## MnFeCo2Pd6 (P21/m)
HSE06 hybrid DFT results
calculated band gap: 0.00 eV

## D022 NbPd3 (I4/mmm, no. 139), at 4 GPa
AM05 results
calculated band gap: 0.00 eV

## CGe13Si2 (P3m1, no. 156), +1% biaxial strain in the (0001) plane
GFN1-xTB (tight binding) results
calculated band gap: 0.00 eV

## AgAu5Sn4Sb4 (P-1, no. 2), at 1 GPa
r2SCAN meta-GGA results
calculated band gap: 0.00 eV